Computed values

m-hafnium oxide, Nb(Hf) defect | HSE06 (remark: this method missed its lab check on levels) | spectral width of the emission at T = 300 K (h⁺ capture, initial q = 0): 0.67 eV